Computed values

r²SCAN run on Hf2Ni3Rh3 [Pmmm], (112) surface, ending in Hf2Ni3Rh3 over Hf2Ni3Rh3 finished: local magnetic moment of the topmost Ni atoms = 0.60 μ_B
HSE06 run on Cu2CdGeTeS3 [Cm], interstitial H (remark: further charges may be stable) finished: charge-state transition level (+/−) referenced to the VBM = 1.10 eV, charge-state transition level (+/−) under the CBM = 0.10 eV
r2SCAN+rVV10 run on trigonal InGeTe3 [P-31m, #162], (10-13) surface, top layer Te, then Te, half a plane of Ge, Te, In, Te and Te finished: Δz of surface Te (positive away from the slab center) = -0.17 Å
r2SCAN+U run on TaVO4 [P21/c], (10-1) surface, ending in 2 O over TaV finished: Δz of surface O (positive away from the slab center) = 0.07 Å
HSE06 run on baddeleyite (ZrO2), Hf-F pair (Hf_Zr–F_i) (remark: Hf_Zr–F_i can rearrange into a lower defect; F_i can rearrange into a lower defect) finished: binding energy E_b ((Hf_Zr–F_i)^- formed from Hf_Zr^0 + F_i^-, > 0 is attractive) = 0.00 eV
r²SCAN run on hexagonal Ba3(BO3)P [P6_3/mmc, #194], (11-24) surface, top layer O, then Ba (remark: The ionisation energy lies outside the usual range, so it may be wrong) finished: theoretical E_g,surf = 0.94 eV
r²SCAN run on orthorhombic Li2Nd2Si3 [Cmcm, #63], (100) surface, top layer Li2Nd2Si3, then Li2Nd2Si3 finished: E_vac − E_F = 3.6 eV
HSE06 run on Ca0.875Y0.125VO3 [Pnma, #62], configurationally random alloy finished: theoretical energy band gap = 1.0 eV